Task: estimate the RPBE on rescaled r²SCAN geometries result for a free-standing 0.87 nm thick (111) film of TiSi2 (Fddd) (with a the shortest axis and c the longest, 14 atomic layers, both faces Si-terminated and cut 0.28 Å above the next Si layer) (remark: partly reconstructed from the ideal cut).
Answer: N(EF) 0.560 states/(eV atom)

Task: estimate the DD-PBE0 result for F_O in amorphous In-Ga-Zn-O (In:Ga:Zn = 1:1:2) (at an O site originally bonded to Ga at 1.92 Å, Zn at 1.94 Å, Zn at 2.03 Å, In at 2.20 Å) (remark: a learned potential made the glass; not checked against measurements; one site in one model).
Answer: reaction energy for filling the oxygen vacancy with ½F2 (charge state 0 → +1, Fermi level at the CBM, negative if favorable) -4.14 eV and reaction energy for filling the oxygen vacancy with ½F2 (charge state +2 → +1, Fermi level at the CBM, negative if favorable) -4.93 eV

Task: estimate the ωB97M-V//r²SCAN+rVV10 with a CCSD(T) cluster correction result for the etch step (*Ge)2GeCl2 + Cl2(g) → (*Ge)GeCl3 + *GeCl (Cl2 breaking the Ge-Ge back bond; once the site has reacted with 1 Cl2) on Si0.5Ge0.5(100)-(2×1), with one Cl on each dimer atom (at a site where one Ge atom starts bonded to Cl at 2.14, Cl at 2.25, Ge at 2.43, Ge at 2.53 Å, 1.22 nm² cell) (remark: r2SCAN+rVV10 missed its lab check on barriers; a lower path may exist; includes the strain of a crowded layer; one random arrangement of the alloy).
Answer: intrinsic activation energy (relative to the adsorbed reactant) 0.48 eV, apparent activation barrier relative to the separated reactants 0.30 eV, energy barrier for the back reaction 2.59 eV and maximum energy climb along the reaction path, from any state to a later one 0.48 eV

Task: estimate the B2GP-PLYP-D3(BJ)//ωB97X-D3(BJ) result for the gas-phase dissociative ionization e⁻ + Mo(CO)4(PH3) → Mo(CO)3(PH3) + CO⁺ + 2 e⁻ (remark: not checked against measurements).
Answer: thermochemical threshold at 0 K 15.75 eV